Calculated properties

In₂Si₂O₇ (indium pyrosilicate) in Fd3̄m; revM06; calculated band gap E_g 5.91 eV
VPt3 in I4/mmm, on the lattice of VRu3; DFT-r2SCAN; calculated band gap E_g 0.00 eV
AlB₄Sb₅ in Imm2; DFT-HSE06; calculated band gap E_g 0.66 eV
Ga2Se3 in P61, +1% biaxial strain in the (10-10) plane, other dimensions held; DFT-HSE06; calculated band gap E_g 1.91 eV [lab value: unstrained Ga2Se3 (β, Cc): band gap 2.04 eV (77 K, indirect, electroabsorption)]
α-GeTa₃; DFT (LDA); calculated band gap E_g 0.00 eV [lab value: GeTa3 (A15 (Cr3Si type), Pm-3n): band gap 0 eV (a metal, no gap)]
O′3-type Co₂Na₃O₆Sb, spins parallel; DFT-PBEsol; calculated band gap E_g 0.00 eV
Ga2PAs in Cm, +3% biaxial strain in the (010) plane, other dimensions held; HISS; calculated band gap E_g 1.75 eV [lab value: unstrained GaP0.5As0.5 (alloy, F-43m): band gap 2.05 eV]
CoNi₂Pt₃Si₃ in Imm2, +1.5% uniaxial strain along [001]; DFT-HSE06; calculated band gap E_g 0.00 eV
GeS₇Se₃Sn₄ in P3m1; SOGGA (remark: doubtful: the gap is so narrow that the bands may be crossed or inverted); calculated band gap E_g 0.06 eV
Ba₃Ge₂O₆Sr in P3̄m1, -2% biaxial strain in the (10-10) plane; B1WC; calculated band gap E_g 3.24 eV
Br₂ClCs₄H in P2/m; DD-RSH-CAM; calculated band gap E_g 6.01 eV
C₄H₁₂I₄N₂ in P1̄, at 8 GPa; DD-RSH-CAM; calculated band gap E_g 2.68 eV